rVV10 gives Mo3WS12 (P4) an energy of formation of -0.47 eV/atom.

MS-B86bl predicts that BaCa3ZnAg (Imm2) has a calculated band gap of 0.00 eV.

PET-OMat-S (machine-learned potential) predicts that LuScSe2 (P4/mmm) (remark: without LO-TO splitting) has a top optical phonon of 207 cm-1.

AM05 predicts that tetragonal lead(II) titanate (P4mm) (-3.6% strain along [100], no Poisson relaxation) has an energy relative to the unstrained cell of 14.24 meV/atom and a uniaxial stress, positive in tension of -10.50 GPa.

r2SCAN predicts that CdZnSn2As4 (I-4) (at a pressure of 6 GPa) has a volume of 24.6 Å³/atom.

r2SCAN predicts that LuScNb2O8 (Cm) has a calculated smallest direct gap of 4.032 eV.

MACE-MPA-0 (machine-learned potential) gives IrGaS (Pmn21) a shear modulus (Hill average) of 38.56 GPa, a Young's modulus (Hill average) of 101.8 GPa, a Poisson's ratio (Hill average) of 0.321, a longitudinal speed of sound in a polycrystal of 3.888 km/s, a transverse speed of sound in a polycrystal of 1.999 km/s and an elastic Debye temperature of 259.9 K.

PBEsol predicts that CrFeCoGaC (Pmmm) has a net moment of 0.53 μB/atom.